DFT results

compound  space group  system  functional  volume [Å^3/atom]
MgZr$_{4}$N$_{5}$  Immm, orthorhombic  biaxially strained by -1.5% in the (001) plane  PET-OMAD-S (machine-learned potential)  11